Simulation summary

When a sheet of Hf2ZrSe3S2Te is calculated with DFT (LDA) (remark: doubtful: the gap is so narrow that the bands may be crossed or inverted), the calculated band gap is 0.13 eV. When In substituting for Ti (site 1 of 2) in HfWTi2O8 (Pmm2) (1 in 4) is calculated with WC (remark: doubtful: it includes the strain energy of another functional's geometry), the substitution energy is 4.25 eV. We ran DFT-PBEsol on the (11-20) surface of wurtzite SnC (P63mc) (7.1 Å film, hydrogen-capped) (remark: doubtful: it includes the strain energy of another functional's geometry) and found that its surface energy relative to the bulk and H2 molecules is -0.235 J/m². When Au4Pd (No. 12) is calculated with EAM (force field), the lowest optical phonon at the zone centre (negative if imaginary) is 61.21 cm⁻¹. When a (11-20)-oriented AlCu surface (No. 166) (5.5 Å thick film) is calculated with DFT-r2SCAN, the mean distance to the nearest neighbour is 2.476 Å, the distance between the film's outermost nuclei is 4.019 Å and the shortest distance between two atoms is 2.441 Å. When a (110)-oriented Na2PS3 surface (No. 12) (11.1 Å thick film) is calculated with DFT-PBEsol, the calculated band gap is 2.80 eV. We ran PW91 on ZnMg7 (No. 187) (remark: doubtful: it includes the strain energy of another functional's geometry) and found that its energy of mixing from Mg and Zn in the P63/mmc structure is -7.832 meV/atom. We ran PET-MAD-S 1.6+D3(BJ) (machine-learned potential) on GaInSe2 (No. 160) and found that its volume is 26.8 Å³ per atom.